Meep, on r2SCAN predicts that LiIr2Ga2Sn [P6_3/mmc, #194] has a contrast of the mask's dense lines of 97.0 % and a mask's difference in best focus between two pitches of 6.0 nm.
Meep, on r2SCAN predicts that ReRuB4 [Pmma] has a contrast of the mask's dense lines of 95.1 % and a mask's difference in best focus between two pitches of 5.3 nm.
Meep, on r2SCAN+rVV10 predicts that IrPdIn2 [P4/mmm] has a contrast of the mask's dense lines of 96.4 % and a mask's difference in best focus between two pitches of 5.6 nm.
Meep, on r2SCAN gives DyHfHg2 [Fm-3m] a contrast of the mask's dense lines of 95.0 % and a mask's difference in best focus between two pitches of 7.8 nm.
Meep, on r2SCAN gives BaIr2B2 [I4/mmm, #139] a contrast of the mask's dense lines of 98.4 % and a mask's difference in best focus between two pitches of 5.6 nm.
Meep, on r2SCAN predicts that BaOs2Si2 [Pnma, #62] has a contrast of the mask's dense lines of 97.1 % and a mask's difference in best focus between two pitches of 6.1 nm.
Meep, on r2SCAN gives LaSiO [Cmcm] a contrast of the mask's dense lines of 97.2 % and a mask's difference in best focus between two pitches of 6.1 nm.
Meep, on r2SCAN gives MnNi4Al3 [Im-3m, #229] a contrast of the mask's dense lines of 95.4 % and a mask's difference in best focus between two pitches of 6.2 nm.